transition-state theory on r2SCAN+rVV10 (no better than guessing on published processes) gives the initial uptake of MoCl5 after the inhibitor 3-hexyne (100 Pa; a full layer wherever it stays) on bare W(110) versus amorphous Si3N4 with 4.3 NH2 and 4.3 NH per nm² (precursor at 10 Pa) (remark: this method missed its lab check on sticking probabilities; first steps on ideal surfaces, not a film's selectivity; one patch of a glass that a learned potential made; the limits are for a further step that takes 1 s or no time; the slab has a lower form; this approach missed its lab check on selectivity; uptake on Si3N4 may be too high; uptake on W(110) is rough) a lower limit of log_10[R_uptake(W(110))/R_uptake(Si3N4)] at 250 °C of -16.0, a lower limit of log_10[R_uptake(W(110))/R_uptake(Si3N4)] at 400 °C of -16.3, a lower limit of log_10[R_uptake(W(110))/R_uptake(Si3N4)] at 550 °C of -16.1, an upper limit of log10 of the uptake rate on W(110) over that on Si3N4 at 250 °C of 0.0, an upper limit of log10 of the uptake rate on W(110) over that on Si3N4 at 400 °C of -6.1 and an upper limit of log10 of the uptake rate on W(110) over that on Si3N4 at 550 °C of -5.3.